Simulation summary

bond scission of adsorbed CH2C(CH2)O that gives CH2C(CH)O* and H* on ruthenium (10-15) by harmonic transition-state theory on rev-vdW-DF2 (remark: this method missed its lab check on barriers) → base-10 logarithm of the forward reaction rate constant in s⁻¹ at 200 °C 7.8, base-10 logarithm of the forward reaction rate constant in s⁻¹ at 300 °C 8.7, base-10 logarithm of the forward reaction rate constant in s⁻¹ at 400 °C 9.4, log₁₀(k_−1/s⁻¹), reverse step, per site with θ = 1 for each reacting adsorbate, T = 300 °C 5.4
the reaction CH2CH(C)O* + O* → CHCH(C)O* + OH* on Mo(111) by harmonic transition-state theory on RPBE//rev-vdW-DF2 → base-10 logarithm of the per-site forward rate constant in s⁻¹ at 200 °C and unit coverages -0.7, base-10 logarithm of the per-site forward rate constant in s⁻¹ at 300 °C and unit coverages 1.7, base-10 logarithm of the per-site forward rate constant in s⁻¹ at 400 °C and unit coverages 3.4, log₁₀(k_−1/s⁻¹), reverse step, per site with θ = 1 for each reacting adsorbate, T = 300 °C 1.6